First-principles data

TiPdCa$_2$O$_6$ [P2$_1$/m, monoclinic], gap: HSE06, wavelength: 589, thickness: 500 / an independent-particle absorption spectrum (r²SCAN, shifted to HSE06's gap) / calculated optical absorption edge minus bandgap 0.35 eV / real part of the complex refractive index at 589 nm 3.14 / birefringence (λ = 589 nm) 0.385
CuBaNaO$_3$ [Cmcm, orthorhombic], gap: HSE06, wavelength: 675, thickness: 500 / an independent-particle absorption spectrum (r²SCAN+rVV10, shifted to HSE06's gap) / calculated optical absorption edge minus bandgap 0.06 eV / spread in the absorption edge across light polarizations 0.10 eV / maximum theoretical power conversion efficiency (PCE) of a solar absorber layer 500 nm thick 26.4 %
Ta$_2$SnO$_6$ [C2/c, monoclinic], gap: G0W0, wavelength: 589, thickness: 500 / an independent-particle absorption spectrum (r²SCAN+rVV10, shifted to G0W0's gap) / calculated optical absorption edge minus bandgap 0.10 eV / real part of the complex refractive index at 589 nm 2.31 / birefringence (λ = 589 nm) 0.158 [expt.: refractive index = 2.418 (at 589 nm, middle principal value)]
Ta$_3$Pb$_2$CsO$_{10}$ [Amm2, orthorhombic], gap: HSE06, wavelength: 589, thickness: 500 / an independent-particle absorption spectrum (r²SCAN, shifted to HSE06's gap) / calculated optical absorption edge minus bandgap 1.37 eV / spread in the absorption edge across light polarizations 0.25 eV / α(589 nm) 0.00 per μm / maximum theoretical power conversion efficiency (PCE) of a solar absorber layer 500 nm thick 0.0 % / real part of the complex refractive index at 589 nm 2.18 / birefringence (λ = 589 nm) 0.022
Ca$_2$O$_2$F$_2$ [P-3m1, trigonal], gap: HSE06, wavelength: 589, thickness: 500 / an independent-particle absorption spectrum (r²SCAN, shifted to HSE06's gap) / calculated optical absorption edge minus bandgap 0.05 eV / spread in the absorption edge across light polarizations 0.48 eV / α(589 nm) 0.00 per μm / maximum theoretical power conversion efficiency (PCE) of a solar absorber layer 500 nm thick 0.0 % / real part of the complex refractive index at 589 nm 1.58 / birefringence (λ = 589 nm) 0.076
GaInTe$_5$ [I-4, tetragonal], gap: own, wavelength: 589, thickness: 500 / r²SCAN+rVV10 / calculated optical absorption edge minus bandgap 0.08 eV / calculated E$_P$ at the smallest direct gap 1.17 eV / spread in the absorption edge across light polarizations 0.37 eV / α(589 nm) 43.98 per μm / maximum theoretical power conversion efficiency (PCE) of a solar absorber layer 500 nm thick 30.1 %
AuSbTe [C2/c], gap: own, wavelength: 589, thickness: 500 / r²SCAN / calculated optical absorption edge minus bandgap 0.15 eV / calculated E$_P$ at the smallest direct gap 2.31 eV / spread in the absorption edge across light polarizations 0.14 eV / α(589 nm) 68.46 per μm / maximum theoretical power conversion efficiency (PCE) of a solar absorber layer 500 nm thick 12.4 % / real part of the complex refractive index at 589 nm 3.97
rutile (titania), gap: HSE06, wavelength: 589, thickness: 500 / an independent-particle absorption spectrum (r²SCAN+rVV10, shifted to HSE06's gap) / calculated optical absorption edge minus bandgap 0.51 eV / spread in the absorption edge across light polarizations 0.05 eV / α(589 nm) 0.00 per μm / maximum theoretical power conversion efficiency (PCE) of a solar absorber layer 500 nm thick 0.3 % / real part of the complex refractive index at 589 nm 2.57 / birefringence (λ = 589 nm) 0.193 [expt.: refractive index = 2.9 (rutile, larger of the two principal indices), size of the birefringence = 0.287 (rutile, at 589 nm)]
HfGeTe$_4$ [Pmn2$_1$, orthorhombic], gap: own, wavelength: 589, thickness: 500 / r²SCAN / calculated optical absorption edge minus bandgap 0.18 eV / calculated E$_P$ at the smallest direct gap 0.62 eV / real part of the complex refractive index at 589 nm 3.75 / birefringence (λ = 589 nm) 0.808
chalcopyrite CdSnP2 [I-42d], gap: HSE06, wavelength: 589, thickness: 500 / an independent-particle absorption spectrum (r²SCAN, shifted to HSE06's gap) / calculated optical absorption edge minus bandgap 0.12 eV / spread in the absorption edge across light polarizations 0.10 eV / α(589 nm) 7.16 per μm / maximum theoretical power conversion efficiency (PCE) of a solar absorber layer 500 nm thick 29.3 % / real part of the complex refractive index at 589 nm 3.72 / birefringence (λ = 589 nm) 0.036 [expt.: refractive index = 3.1 (chalcopyrite, at 1600 nm)]
Pb(SCN)₂ [C2/c], gap: own, wavelength: 589, thickness: 500 / r²SCAN / calculated optical absorption edge minus bandgap 0.11 eV / calculated E$_P$ at the smallest direct gap 1.40 eV / spread in the absorption edge across light polarizations 0.24 eV / α(589 nm) 0.00 per μm / maximum theoretical power conversion efficiency (PCE) of a solar absorber layer 500 nm thick 3.9 % / real part of the complex refractive index at 589 nm 2.56
ThCuKSe$_3$ [Cmcm, orthorhombic], gap: HSE06, wavelength: 589, thickness: 500 / an independent-particle absorption spectrum (r²SCAN, shifted to HSE06's gap) / calculated optical absorption edge minus bandgap 0.44 eV / spread in the absorption edge across light polarizations 0.37 eV / α(589 nm) 0.00 per μm / maximum theoretical power conversion efficiency (PCE) of a solar absorber layer 500 nm thick 4.9 % / real part of the complex refractive index at 589 nm 2.59 / birefringence (λ = 589 nm) 0.302
MoBa$_3$O$_6$ [Fm-3m, cubic], gap: HSE06, wavelength: 589, thickness: 500 / an independent-particle absorption spectrum (r²SCAN, shifted to HSE06's gap) / calculated optical absorption edge minus bandgap 0.28 eV / real part of the complex refractive index at 589 nm 2.19 / birefringence (λ = 589 nm) 0.000
P$_4$O$_9$ (tetraphosphorus nonaoxide) [Pm, monoclinic], gap: own, wavelength: 589, thickness: 500 / r²SCAN / calculated optical absorption edge minus bandgap 0.40 eV / calculated E$_P$ at the smallest direct gap 1.75 eV / real part of the complex refractive index at 589 nm 1.76 / birefringence (λ = 589 nm) 0.164
MoCu$_2$Te$_4$ [I-42m, tetragonal], gap: HSE06, wavelength: 589, thickness: 500 / an independent-particle absorption spectrum (r²SCAN, shifted to HSE06's gap) / calculated optical absorption edge minus bandgap 0.30 eV / spread in the absorption edge across light polarizations 0.34 eV / α(589 nm) 43.43 per μm / maximum theoretical power conversion efficiency (PCE) of a solar absorber layer 500 nm thick 22.1 % / real part of the complex refractive index at 589 nm 4.34 / birefringence (λ = 589 nm) 0.488
Pb$_2$LiRbTe$_3$ [R3m, rhombohedral], gap: own, wavelength: 589, thickness: 500 / r²SCAN+rVV10 / calculated optical absorption edge minus bandgap 0.06 eV / calculated E$_P$ at the smallest direct gap 2.00 eV / spread in the absorption edge across light polarizations 0.00 eV / α(589 nm) 7.61 per μm / maximum theoretical power conversion efficiency (PCE) of a solar absorber layer 500 nm thick 26.1 % / real part of the complex refractive index at 589 nm 4.65